{"formula": "pristine surface of amorphous Al2O3", "case": "surface Al atom (bonded to 4 O; 2.4 Å below the adsorbate-free surface's top heavy atom) beside reacted ZrCl4 (split into Cl3Zr (on Al and O) and Cl (on Al)), coverage 0.90 per nm²", "xc": "r²SCAN+rVV10", "remark": "one small patch, and a learned potential made the glass; other products may be lower", "smallest bonded Al–O distance [angstrom]": 1.73, "maximum Al–O bond length [angstrom]": 1.80}
{"formula": "monoclinic HfO2", "sg": "P21/c", "case": "interstitial P, charge +3, no free-carrier scattering, averaged over directions", "xc": "r²SCAN + T-matrix and Boltzmann transport", "remark": "this method missed its lab check on dopants that give free carriers; the defect's scattering is probably a little low; the host's anharmonic force constants fit less well than usual", "κ_lat(300 K) at a defect concentration of 1×10¹⁷ cm⁻³ [W/(m·K)]": 13.0, "lattice thermal conductivity at 300 K for a defect concentration of 1 × 10¹⁸ cm⁻³ [W/(m·K)]": 13.0, "lattice thermal conductivity at 300 K for a defect concentration of 1 × 10¹⁹ cm⁻³ [W/(m·K)]": 12.5, "κL at 300 K with 1 × 10²⁰ defects/cm³ [W/(m·K)]": 9.73, "lattice thermal conductivity κL (300 K, 1e21 defects/cm³) [W/(m·K)]": 4.90}
{"formula": "pristine Mo(110) slab", "case": "band of the C-H stretch of CH3 bonded to C (the higher in wavenumber of 2 such; one mode per cell) at the reacting site after the step ZnEt2 → ZnEt* + Et*, 1.1 nm² cell", "xc": "rev-vdW-DF2", "remark": "the product may have lower forms", "average length of the stretching bonds [angstrom]": 1.100}
{"formula": "reaction in which H2O2 in water oxidizes the indium–phosphorus bond of the InP model cluster In(OH)2(H2O)-PH2", "case": "no further explicit waters, etchant at 1 mol/L, multistep oxidation", "xc": "ωB97M-V/C-PCM//B3LYP-D4", "remark": "this method missed its lab check; B3LYP-D4 and ωB97M-V disagree, so the saddle may be misplaced; probably too high, as this functional overestimates saddles with a long O-O bond; the metal has fewer neighbors than in many solids, so may react far more easily than its film; the metal may hold too few waters; ωB97M-V's barriers on metals are below measured ones", "largest free energy barrier at 25 °C measured from the reactants or any preceding minimum [kJ/mol]": 121.7, "log10 of the pseudo-first-order Eyring rate constant per bond in s⁻¹ at 25 °C and 1 mol/L etchant": -8.5}